Ba<sub>5</sub>Hf<sub>4</sub>O<sub>13</sub> member of the Ruddlesden-Popper homologous series, stress-free, space group Ccce, the ideal Ruddlesden-Popper cell's axes a ≤ b by LDA (remark: this method missed its lab check; its symmetry isn't settled) => lattice parameter along the a axis 4.125 angstrom, length of lattice vector b 4.125 angstrom, lattice constant c 37.963 angstrom, V<sub>f</sub>.u. 322.92 Å3
layered hexagonal (held flat) AlN with Mg on 25% of the cation sites and Hf on 25% of the cation sites, with the dopants confined to every second basal plane, fully relaxed Al<sub>24</sub>Mg<sub>12</sub>Hf<sub>12</sub>N<sub>48</sub> supercell by LDA (remark: not checked against measurements) => cell parameter a 3.467 angstrom, c 4.308 angstrom
cubic rocksalt (B1) AlN with lithium and tantalum substituting 8.33% and 8.33% of the cations, respectively, no applied stress, one SQS realization with cell contents Al<sub>40</sub>Li<sub>4</sub>Ta<sub>4</sub>N<sub>48</sub> by r2SCAN (remark: not checked against measurements) => cell parameter a 4.095 angstrom
WC [P-6m2], WC-type phase, hydrostatic, P = 8 GPa by PBEsol => unit-cell edge length a 2.880 angstrom, lattice constant c 2.813 angstrom; vs measured: WC (hexagonal, P-6m2) at ambient pressure: a = 2.91, c = 2.84 Å
polar orthorhombic Hf<sub>0.5</sub>Zr<sub>0.5</sub>O<sub>2</sub> (space group 29) with cation-site Pr at 12.5% and compensating O vacancies on 3.12% of the O sublattice, no applied stress, one SQS realization with cell contents Hf<sub>14</sub>Zr<sub>14</sub>Pr<sub>4</sub>O<sub>62</sub> by LDA (remark: not checked against measurements) => cell parameter a 5.226 angstrom, unit-cell dimension along the b axis 5.060 angstrom, c 5.109 angstrom
layered hexagonal AlN alloyed with Mg and Ta (25% and 12.5% of the cation sublattice, respectively), flat layers imposed, in-plane cell vectors of the wurtzite phase's (0001) plane scaled by -3% biaxial strain, one special quasi-random Al<sub>30</sub>Mg<sub>12</sub>Ta<sub>6</sub>N<sub>48</sub> cell by PBEsol (remark: not checked against measurements) => cell parameter a 3.130 angstrom, c 4.637 angstrom
anatase TiO2 with 1 Lu for Ti and 1 interstitial H in 16 formula units, lowest arrangement found, stress-free, space group Pm, the ideal anatase cell's axes a ≤ b by r2SCAN+rVV10 (remark: not checked against measurements) => lattice parameter along the a axis 3.793 angstrom, length of lattice vector b 3.796 angstrom, lattice constant c 9.661 angstrom, V<sub>f</sub>.u. 34.77 Å3, maximum deviation of the cell angles from 90° 0.3 deg
(Ba, Hf) co-substituted perovskite SrTiO<sub>3</sub> (2 Ba on Sr sites and 2 Hf on Ti sites per 8 formula units), single SQS, fully relaxed, space group Cc, pseudocubic a ≤ b ≤ c by PBEsol (remark: not checked against measurements) => lattice parameter along the a axis 3.959 angstrom, length of lattice vector b 3.959 angstrom, lattice constant c 3.989 angstrom, V<sub>f</sub>.u. 62.53 Å3, ⟨B–X–B⟩ angle (B = octahedral cation, X = bridging anion) 167.3 deg, maximum deviation of the cell angles from 90° 0.2 deg